First-principles data

- gaseous NbCl5(py)⁻, doublet, anion of: pentachloro(pyridine)niobium: ωB97X-D3(BJ) Hirshfeld atomic charge of Nb 0.56 e, lowest Cl Hirshfeld atomic charge -0.36 e, most positive Hirshfeld charge on a single Cl atom -0.29 e, Hirshfeld charge of the py ligand 0.05 e, integrated spin density on the Nb atom (Hirshfeld partitioning) 0.80, lowest Hirshfeld spin population on a single Cl atom 0.00